Computed values

At the r2SCAN level, Ca3Cu2Ag4 [C2/m, No. 12] shows a Drude plasma frequency of 4.88 eV, an rms Fermi velocity ⟨v_F²⟩^(1/2) of 7.59 ×10⁵ m/s, a λ × ρ_0 of 16.4 ×10⁻¹⁶ Ω m², a min. plasma freq. of 3.78 eV, a maximum plasma frequency of 5.38 eV and an electrical resistivity times electron mean free path (ρ·λ) for transport along the best axis of 13.7 ×10⁻¹⁶ Ω m².

At the r2SCAN level, Pr3Tl5 [Cmcm, No. 63] shows a Drude plasma frequency of 2.62 eV, an rms Fermi velocity ⟨v_F²⟩^(1/2) of 3.74 ×10⁵ m/s, a λ × ρ_0 of 29.0 ×10⁻¹⁶ Ω m², a min. plasma freq. of 2.34 eV, a maximum plasma frequency of 2.79 eV and an electrical resistivity times electron mean free path (ρ·λ) for transport along the best axis of 26.6 ×10⁻¹⁶ Ω m².

According to r2SCAN+rVV10, Y4Se2S [R-3m, No. 166] has a Drude plasma frequency of 3.08 eV, an rms Fermi velocity ⟨v_F²⟩^(1/2) of 4.02 ×10⁵ m/s, a λ × ρ_0 of 22.5 ×10⁻¹⁶ Ω m², a min. plasma freq. of 2.68 eV, a maximum plasma frequency of 3.25 eV and an electrical resistivity times electron mean free path (ρ·λ) for transport along the best axis of 20.8 ×10⁻¹⁶ Ω m².

According to r2SCAN, Y2Rh3PdGe4 [P-4m2, No. 115] has a Drude plasma frequency of 4.04 eV, an rms Fermi velocity ⟨v_F²⟩^(1/2) of 4.91 ×10⁵ m/s, a λ × ρ_0 of 15.7 ×10⁻¹⁶ Ω m², a min. plasma freq. of 2.50 eV, a maximum plasma frequency of 4.62 eV and an electrical resistivity times electron mean free path (ρ·λ) for transport along the best axis of 12.0 ×10⁻¹⁶ Ω m².

At the r2SCAN level, Ca2Mg3Ag4 [Cmce, No. 64] shows a Drude plasma frequency of 4.74 eV, an rms Fermi velocity ⟨v_F²⟩^(1/2) of 6.57 ×10⁵ m/s, a λ × ρ_0 of 15.5 ×10⁻¹⁶ Ω m², a min. plasma freq. of 4.34 eV, a maximum plasma frequency of 5.08 eV and an electrical resistivity times electron mean free path (ρ·λ) for transport along the best axis of 14.2 ×10⁻¹⁶ Ω m².

At the r2SCAN level, Y2IrAl7Ge4 [P-421m, No. 113] shows a Drude plasma frequency of 1.66 eV, an rms Fermi velocity ⟨v_F²⟩^(1/2) of 3.59 ×10⁵ m/s, a λ × ρ_0 of 73.0 ×10⁻¹⁶ Ω m², a min. plasma freq. of 1.28 eV, a maximum plasma frequency of 1.83 eV and an electrical resistivity times electron mean free path (ρ·λ) for transport along the best axis of 61.9 ×10⁻¹⁶ Ω m².

According to r2SCAN, LiNb8O10 [I41/amd, No. 141] has a Drude plasma frequency of 1.69 eV, an rms Fermi velocity ⟨v_F²⟩^(1/2) of 1.81 ×10⁵ m/s, a λ × ρ_0 of 34.0 ×10⁻¹⁶ Ω m², a min. plasma freq. of 1.20 eV, a maximum plasma frequency of 1.89 eV and an electrical resistivity times electron mean free path (ρ·λ) for transport along the best axis of 27.8 ×10⁻¹⁶ Ω m².

According to r2SCAN+U, Ba3Ti2NbO9 [P-3m1, No. 164] has a Drude plasma frequency of 1.99 eV, an rms Fermi velocity ⟨v_F²⟩^(1/2) of 3.54 ×10⁵ m/s, a λ × ρ_0 of 44.6 ×10⁻¹⁶ Ω m², a min. plasma freq. of 0.80 eV, a maximum plasma frequency of 2.37 eV and an electrical resistivity times electron mean free path (ρ·λ) for transport along the best axis of 31.5 ×10⁻¹⁶ Ω m².

At the r2SCAN level, Sr2Ag3ZnGa4 [P-4m2] shows a Drude plasma frequency of 5.36 eV, an rms Fermi velocity ⟨v_F²⟩^(1/2) of 7.39 ×10⁵ m/s, a λ × ρ_0 of 13.1 ×10⁻¹⁶ Ω m², a min. plasma freq. of 3.86 eV, a maximum plasma frequency of 5.97 eV and an electrical resistivity times electron mean free path (ρ·λ) for transport along the best axis of 10.5 ×10⁻¹⁶ Ω m².

At the r2SCAN level, NiIrCuGa [Pmmm, No. 47] shows a Drude plasma frequency of 5.29 eV, an rms Fermi velocity ⟨v_F²⟩^(1/2) of 4.45 ×10⁵ m/s, a λ × ρ_0 of 8.87 ×10⁻¹⁶ Ω m², a min. plasma freq. of 5.09 eV, a maximum plasma frequency of 5.59 eV and an electrical resistivity times electron mean free path (ρ·λ) for transport along the best axis of 8.05 ×10⁻¹⁶ Ω m².

At the r2SCAN level, Mg2TiRh4Ge [P4/mmm] shows a Drude plasma frequency of 3.75 eV, an rms Fermi velocity ⟨v_F²⟩^(1/2) of 5.55 ×10⁵ m/s, a λ × ρ_0 of 21.1 ×10⁻¹⁶ Ω m², a min. plasma freq. of 3.36 eV, a maximum plasma frequency of 4.41 eV and an electrical resistivity times electron mean free path (ρ·λ) for transport along the best axis of 15.1 ×10⁻¹⁶ Ω m².

At the r2SCAN level, MnFeCoSi [F-43m] shows a Drude plasma frequency of 5.72 eV, an rms Fermi velocity ⟨v_F²⟩^(1/2) of 4.68 ×10⁵ m/s, a λ × ρ_0 of 7.80 ×10⁻¹⁶ Ω m² and a current spin polarization of 56 %.

According to r2SCAN, Ti6Rh5Ga [Immm] has a Drude plasma frequency of 3.09 eV, an rms Fermi velocity ⟨v_F²⟩^(1/2) of 2.52 ×10⁵ m/s, a λ × ρ_0 of 15.5 ×10⁻¹⁶ Ω m², a min. plasma freq. of 2.82 eV, a maximum plasma frequency of 3.56 eV and an electrical resistivity times electron mean free path (ρ·λ) for transport along the best axis of 12.0 ×10⁻¹⁶ Ω m².

According to r2SCAN, Co2AlGe2 [P-3m1] has a Drude plasma frequency of 4.07 eV, an rms Fermi velocity ⟨v_F²⟩^(1/2) of 5.03 ×10⁵ m/s, a λ × ρ_0 of 15.4 ×10⁻¹⁶ Ω m², a min. plasma freq. of 3.37 eV, a maximum plasma frequency of 4.37 eV and an electrical resistivity times electron mean free path (ρ·λ) for transport along the best axis of 13.3 ×10⁻¹⁶ Ω m².

At the r2SCAN level, Ca2MgZn4Ge3 [P-4m2, No. 115] shows a Drude plasma frequency of 3.55 eV, an rms Fermi velocity ⟨v_F²⟩^(1/2) of 6.96 ×10⁵ m/s, a λ × ρ_0 of 29.6 ×10⁻¹⁶ Ω m², a min. plasma freq. of 1.49 eV, a maximum plasma frequency of 4.22 eV and an electrical resistivity times electron mean free path (ρ·λ) for transport along the best axis of 21.6 ×10⁻¹⁶ Ω m².

At the r2SCAN level, BaPt [Cmcm, No. 63] shows a Drude plasma frequency of 1.12 eV, an rms Fermi velocity ⟨v_F²⟩^(1/2) of 4.24 ×10⁵ m/s, a λ × ρ_0 of 183 ×10⁻¹⁶ Ω m², a min. plasma freq. of 0.82 eV, a maximum plasma frequency of 1.39 eV and an electrical resistivity times electron mean free path (ρ·λ) for transport along the best axis of 120 ×10⁻¹⁶ Ω m².

At the r2SCAN level, NiRhPtSn [F-43m, No. 216] shows a Drude plasma frequency of 4.11 eV, an rms Fermi velocity ⟨v_F²⟩^(1/2) of 3.41 ×10⁵ m/s, a λ × ρ_0 of 13.2 ×10⁻¹⁶ Ω m² and a current spin polarization of 41 %.

At the r2SCAN level, CuAu2Zn [I-4m2, No. 119] shows a Drude plasma frequency of 8.45 eV, an rms Fermi velocity ⟨v_F²⟩^(1/2) of 12.2 ×10⁵ m/s, a λ × ρ_0 of 8.54 ×10⁻¹⁶ Ω m², a min. plasma freq. of 8.14 eV, a maximum plasma frequency of 9.04 eV and an electrical resistivity times electron mean free path (ρ·λ) for transport along the best axis of 7.43 ×10⁻¹⁶ Ω m².

At the r2SCAN+U level, Ni2FePdO6 [R3] shows a Drude plasma frequency of 0.80 eV, an rms Fermi velocity ⟨v_F²⟩^(1/2) of 1.24 ×10⁵ m/s, a λ × ρ_0 of 102 ×10⁻¹⁶ Ω m², a min. plasma freq. of 0.73 eV, a maximum plasma frequency of 0.92 eV and an electrical resistivity times electron mean free path (ρ·λ) for transport along the best axis of 80.7 ×10⁻¹⁶ Ω m².

At the r2SCAN level, Ta4Pt2C [Fd-3m] shows a Drude plasma frequency of 1.75 eV, an rms Fermi velocity ⟨v_F²⟩^(1/2) of 1.67 ×10⁵ m/s and a λ × ρ_0 of 29.6 ×10⁻¹⁶ Ω m².

At the r2SCAN level, Sc3HfIr2 [Pmc21, No. 26] shows a Drude plasma frequency of 2.14 eV, an rms Fermi velocity ⟨v_F²⟩^(1/2) of 1.93 ×10⁵ m/s, a λ × ρ_0 of 22.4 ×10⁻¹⁶ Ω m², a min. plasma freq. of 1.76 eV, a maximum plasma frequency of 2.53 eV and an electrical resistivity times electron mean free path (ρ·λ) for transport along the best axis of 16.3 ×10⁻¹⁶ Ω m².

According to r2SCAN, V3SiN [Cmcm, No. 63] has a Drude plasma frequency of 3.16 eV, an rms Fermi velocity ⟨v_F²⟩^(1/2) of 2.88 ×10⁵ m/s, a λ × ρ_0 of 15.3 ×10⁻¹⁶ Ω m², a min. plasma freq. of 2.93 eV, a maximum plasma frequency of 3.54 eV and an electrical resistivity times electron mean free path (ρ·λ) for transport along the best axis of 12.6 ×10⁻¹⁶ Ω m².

At the r2SCAN level, ScAuAl4Ge2 [R-3m, No. 166] shows a Drude plasma frequency of 4.00 eV, an rms Fermi velocity ⟨v_F²⟩^(1/2) of 7.39 ×10⁵ m/s, a λ × ρ_0 of 23.5 ×10⁻¹⁶ Ω m², a min. plasma freq. of 2.18 eV, a maximum plasma frequency of 4.65 eV and an electrical resistivity times electron mean free path (ρ·λ) for transport along the best axis of 17.2 ×10⁻¹⁶ Ω m².

At the r2SCAN level, Hf2TaIr [P4/mmm, No. 123] shows a Drude plasma frequency of 4.74 eV, an rms Fermi velocity ⟨v_F²⟩^(1/2) of 4.59 ×10⁵ m/s, a λ × ρ_0 of 11.2 ×10⁻¹⁶ Ω m², a min. plasma freq. of 2.99 eV, a maximum plasma frequency of 5.41 eV and an electrical resistivity times electron mean free path (ρ·λ) for transport along the best axis of 8.76 ×10⁻¹⁶ Ω m².

According to r2SCAN, Cs2In7Bi [P-4m2, No. 115] has a Drude plasma frequency of 3.49 eV, an rms Fermi velocity ⟨v_F²⟩^(1/2) of 6.42 ×10⁵ m/s, a λ × ρ_0 of 27.9 ×10⁻¹⁶ Ω m², a min. plasma freq. of 1.40 eV, a maximum plasma frequency of 4.16 eV and an electrical resistivity times electron mean free path (ρ·λ) for transport along the best axis of 19.9 ×10⁻¹⁶ Ω m².

At the r2SCAN level, Ca3YCo8P8 [P4/mmm, No. 123] shows a Drude plasma frequency of 3.80 eV, an rms Fermi velocity ⟨v_F²⟩^(1/2) of 4.37 ×10⁵ m/s, a λ × ρ_0 of 15.7 ×10⁻¹⁶ Ω m², a min. plasma freq. of 3.66 eV, a maximum plasma frequency of 3.87 eV and an electrical resistivity times electron mean free path (ρ·λ) for transport along the best axis of 15.0 ×10⁻¹⁶ Ω m².

According to r2SCAN+rVV10, SrCaIrAl [R3m, No. 160] has a Drude plasma frequency of 3.29 eV, an rms Fermi velocity ⟨v_F²⟩^(1/2) of 4.61 ×10⁵ m/s, a λ × ρ_0 of 22.6 ×10⁻¹⁶ Ω m², a min. plasma freq. of 3.16 eV, a maximum plasma frequency of 3.36 eV and an electrical resistivity times electron mean free path (ρ·λ) for transport along the best axis of 22.3 ×10⁻¹⁶ Ω m².

At the r2SCAN level, Ca2InSn [P21/m, No. 11] shows a Drude plasma frequency of 2.52 eV, an rms Fermi velocity ⟨v_F²⟩^(1/2) of 4.45 ×10⁵ m/s, a λ × ρ_0 of 37.7 ×10⁻¹⁶ Ω m², a min. plasma freq. of 1.28 eV, a maximum plasma frequency of 3.45 eV and an electrical resistivity times electron mean free path (ρ·λ) for transport along the best axis of 22.1 ×10⁻¹⁶ Ω m².

According to r2SCAN, Sc6AuSb2 [P-62m] has a Drude plasma frequency of 2.10 eV, an rms Fermi velocity ⟨v_F²⟩^(1/2) of 2.49 ×10⁵ m/s, a λ × ρ_0 of 29.1 ×10⁻¹⁶ Ω m², a min. plasma freq. of 1.42 eV, a maximum plasma frequency of 3.02 eV and an electrical resistivity times electron mean free path (ρ·λ) for transport along the best axis of 14.6 ×10⁻¹⁶ Ω m².

According to r2SCAN, SrCa2Pt2 [Cmc21] has a Drude plasma frequency of 1.51 eV, an rms Fermi velocity ⟨v_F²⟩^(1/2) of 3.54 ×10⁵ m/s, a λ × ρ_0 of 82.1 ×10⁻¹⁶ Ω m², a min. plasma freq. of 1.39 eV, a maximum plasma frequency of 1.71 eV and an electrical resistivity times electron mean free path (ρ·λ) for transport along the best axis of 67.0 ×10⁻¹⁶ Ω m².

According to r2SCAN, BaSi [Pnma, No. 62] has a Drude plasma frequency of 1.54 eV, an rms Fermi velocity ⟨v_F²⟩^(1/2) of 3.98 ×10⁵ m/s, a λ × ρ_0 of 87.0 ×10⁻¹⁶ Ω m², a min. plasma freq. of 1.08 eV, a maximum plasma frequency of 2.07 eV and an electrical resistivity times electron mean free path (ρ·λ) for transport along the best axis of 55.3 ×10⁻¹⁶ Ω m².

At the r2SCAN level, YHfFe10 [Pmmm, No. 47] shows a Drude plasma frequency of 3.88 eV, an rms Fermi velocity ⟨v_F²⟩^(1/2) of 3.98 ×10⁵ m/s, a λ × ρ_0 of 15.5 ×10⁻¹⁶ Ω m², a min. plasma freq. of 3.44 eV, a maximum plasma frequency of 4.22 eV and an electrical resistivity times electron mean free path (ρ·λ) for transport along the best axis of 12.8 ×10⁻¹⁶ Ω m².